hexagonal WSi [P-6m2] | DFT-PBEsol | bulk modulus 232 GPa
triclinic HfSi2GeO8 [P-1] | DFT-PBEsol | bulk modulus 255 GPa
Ag | optB88-vdW | bulk modulus 91 GPa [measured: bulk modulus = 101 GPa]
tetragonal Ga2AlAs2Bi [I-4m2], constrained to the Ga2AlAs2Sb lattice | PET-MAD-S 1.6 (machine-learned potential) | bulk modulus 67 GPa
wurtzite InSb [P63mc] | PET-OMat-S (machine-learned potential) | bulk modulus 40 GPa [measured: InSb (zincblende, F-43m): bulk modulus = 45.6 GPa (ultrasonic)]
rhombohedral Co3TeO6 [R-3] | CHGNet 0.3.0 (machine-learned potential) (remark: doubtful: it relaxed to a cell whose proportions differ from the given one's by over 8%) | bulk modulus 73 GPa
monoclinic AuGaPAs [Pm] | PET-MAD-S 1.6 (machine-learned potential) | bulk modulus 74 GPa
Pb2TiSnO6 [P4mm] | rVV10 | bulk modulus 74 GPa
orthorhombic ZrTa [Cmmm] | DFT-PBEsol | bulk modulus 142 GPa
tetragonal In4PSb3 [P-4m2] | SevenNet-l3i5 (machine-learned potential) | bulk modulus 41 GPa
cubic SnPb [Fm-3m], constrained to the SnSb lattice | PET-OMAD-S (machine-learned potential) | bulk modulus 65 GPa
cubic MnFe3 [Pm-3m] | PET-OMat-S (machine-learned potential) | bulk modulus 51 GPa
orthorhombic MgGa2GeN4 [Pmm2] | DFT-PBEsol | bulk modulus 165 GPa
rhombohedral GeBi2S4 [R-3m] | DFT (LDA) (remark: doubtful: it relaxed to a cell whose proportions differ from the given one's by over 8%) | bulk modulus 58 GPa
tetragonal Fe6PtNi [P4/mmm] | MACE-MPA-0 (machine-learned potential) | bulk modulus 199 GPa
cubic PbHfO3 [Pm-3m], constrained to the PbTiO3 lattice | DFT-PBE | bulk modulus 305 GPa [measured: unstrained PbHfO3 (orthorhombic perovskite, Pbam): bulk modulus = 142 GPa]